Relaxed structures from a DFT study of a free-standing 0.84 nm thick (10-10) film of MoP (P-6m2); 6 atomic layers, unlike faces with the top one P-terminated, with 9.7 O atoms/nm² adsorbed in an ordered layer on the top face

They can include metastable forms, forms that only their symmetry keeps from distorting, and reference structures, such as a clean host or a free molecule. Many lattices were held, and may come from another functional.

A film (3 Mo, 1 O and 3 P atoms), relaxed in PBEsol:
7
Lattice="3.1801 0 0 0 3.2359 0 0 0 21.5" pbc="T T F"
Mo 0.082 3.214 7.751
P 1.672 1.596 8.397
Mo 0.083 1.601 10.28
P 1.672 3.212 11.215
Mo 0.087 0.041 13.053
P 1.63 1.651 13.974
O 0.902 0.868 15.112

A film (3 Mo, 1 O and 3 P atoms), relaxed in r2SCAN:
7
Lattice="3.1801 0 0 0 3.2359 0 0 0 21.5" pbc="T T F"
Mo 0.118 3.102 7.632
P 1.707 1.485 8.289
Mo 0.119 1.485 10.187
P 1.711 3.094 11.149
Mo 0.122 3.148 13.006
P 1.766 1.52 13.944
O 2.44 0.778 15.111

A film (3 Mo, 1 O and 3 P atoms), relaxed in PBEsol:
7
Lattice="3.1801 0 0 0 3.2359 0 0 0 21.5" pbc="T T F"
Mo 0.009 0.007 7.707
P 1.599 1.625 8.362
Mo 0.009 1.625 10.244
P 1.599 0.007 11.178
Mo 0.009 0.007 12.998
P 1.599 1.625 14.01
O 1.599 1.625 15.509

A film (3 Mo, 1 O and 3 P atoms), relaxed in r2SCAN:
7
Lattice="3.1801 0 0 0 3.2359 0 0 0 21.5" pbc="T T F"
Mo 0.009 0.007 7.664
P 1.599 1.625 8.326
Mo 0.009 1.625 10.223
P 1.599 0.007 11.184
Mo 0.009 0.007 13.026
P 1.599 1.625 14.049
O 1.599 1.625 15.534
